First-principles data

Formula	Space group	Case	Theory	Result
Sc3Se4	C2/m	-	r²SCAN	D_calc 4.66 g/cm^3; energy above the convex hull of competing phases -11 meV per atom; cohesive energy Ec 5.14 eV/atom; DOS at EF 0.34 per eV per atom
NaMo3Te3	P63/m	-	r²SCAN	computed E_gap 0.00 eV
dibarium germanate	Pna21	-	HSE06	computed E_gap 5.83 eV
Pd13B2	P-1	He interstitial	r²SCAN	E_bind (single He interstitial) -3.05 eV; volume occupied by a single inserted He atom 9.2 Å³; M_tot(host cell + one He atom) − M_tot(host cell) 0.00 μB
ecandrewsite (zinc metatitanate)	-	(0001)-oriented surface	r²SCAN	E_vac − E_VBM 6.59 eV
In2V2O7	Fd-3m	-	r2SCAN+U+rVV10	elastic shear modulus 70 GPa; E 190 GPa
SrGe3	P63/mmc	-	r²SCAN	enthalpy of formation -0.30 eV/atom
chalcopyrite lithium gallium ditelluride	I-42d	(211)-oriented surface	r2SCAN+rVV10	γ_surf 0.53 J/m2
CaSnTeO6	P312	-	r²SCAN	elastic shear modulus 55 GPa; E 141 GPa
Zr8Ge7WO32	I-4	-	r²SCAN	D_calc 6.33 g/cm^3; energy above the convex hull of competing phases 39 meV per atom; cohesive energy Ec 6.36 eV/atom
IrIn16Ga15Sb32	Imm2	-	r2SCAN+rVV10	D_calc 5.77 g/cm^3; energy above the convex hull of competing phases 58 meV per atom; cohesive energy Ec 3.05 eV/atom; DOS at EF 0.10 per eV per atom
LaPt5Ge2	I4/mmm	-	r²SCAN	mean atomic volume 17.3 Å3/atom